[Cu(H2O)6]²⁺ + NH3 = [Cu(NH3)(H2O)4]²⁺ + 2 H2O (aqueous); r²SCAN-D4/SMD//B3LYP-D4 with no outer waters (remark: the same calculation in ωB97M-V/SMD missed its lab check; the method's mean absolute error on like measurements is 8.8 log units); log₁₀ K_bind (25 °C) 8.1
reaction of aqueous [Cu(H2O)6]2+ with Br- to form [CuBr(H2O)4]+ and 2 H2O; LC-ωPBE-D3(BJ)/SMD//B3LYP-D4 with no outer waters (remark: the same calculation in ωB97M-V/SMD missed its lab check; the method's mean absolute error on like measurements is 8.8 log units); log₁₀ K_bind (25 °C) 11.3